hexagonal tantalum nitride TaN [P-62m], S bound to the N vacancy, S next to 5 Ta and 2 N, including the vacancy's formation, S taken from S2 gas, removed N referred to the pure element
functional: r2SCAN
remark: not checked against measurements
energy of solution ΔE_sol (ZPE not included): 3.58 eV
solution energy E_sol including zero-point energy: 3.64 eV

tetragonal iridium oxide IrO2 [P42/mnm], interstitial I atom, most stable site, I next to 3 O and 1 Ir, host Ir displaced off the lattice sites, I taken from HI with release of H2
functional: PBEsol on rescaled r2SCAN geometries
remark: not checked against measurements; the small cell strains the interstitial, raising its energy
energy of solution ΔE_sol (ZPE not included): 8.32 eV
solution energy including r2SCAN zero-point energy: 8.35 eV

orthorhombic molybdenum carbide Mo2C [Pbcn], Fe-on-Mo substitution, rich limits set by the pure elements or spontaneous vacancies, ignoring other compounds
functional: PBEsol on r2SCAN geometries
remark: not checked against measurements
heat of solution of bulk iron at the Mo-rich limit: 0.93 eV
heat of solution of bulk iron at the C-rich limit: 0.62 eV

an extra Sc atom in fluorosilicate glass (SiOF) with 7% F, charge +3, Fermi level at mid-gap, mean over cells' lowest sites
functional: DD-PBE0 on r2SCAN geometries
remark: not checked against measurements; the glass is a bond-switching model
solution energy relative to a free Sc atom: -3.24 eV